Calculated properties

Task: estimate the MACE-MPA-0 (machine-learned potential) result for tetragonal PtHg (space group P4/mmm).
Answer: formation energy from the elements 0.05 eV atom⁻¹

Q: What does AM05 give for cubic ordered Nb3Te0.5S0.5 (space group Pm-3)?
A: The formation energy from the elements is -0.20 eV atom⁻¹.

Task: estimate the DFT (PBEsol) result for Sc4AsTe2Se2 (space group C2/m).
Answer: formation energy from the elements -1.40 eV atom⁻¹

Task: estimate the SevenNet-0+D3(BJ) (machine-learned potential) result for MgHg4Se2S2Te (space group C2).
Answer: formation energy from the elements -0.40 eV atom⁻¹

Q: What does DFT (PBEsol) give for breyite (CaSiO3)?
A: The formation energy from the elements is -3.11 eV atom⁻¹.
Measurements on it find a formation enthalpy of -1635 kJ/mol, or -3.389 eV/atom (triclinic).

Q: What does optB88-vdW give for hexagonal Sc6PtSe2 (space group P-62m) (remark: doubtful: it includes the strain energy of another functional's geometry)?
A: The formation energy from the elements is -1.04 eV atom⁻¹.

Q: What does hybrid DFT (HSE06) give for monoclinic WPt3Ni (space group C2/c) (remark: doubtful: it includes the strain energy of another functional's geometry)?
A: The formation energy from the elements is -0.25 eV atom⁻¹.

Q: What does PET-OMAD-S (machine-learned potential) give for monoclinic Sc2Zr3TiNb2C8 (space group C2/m)?
A: The formation energy from the elements is -0.76 eV atom⁻¹.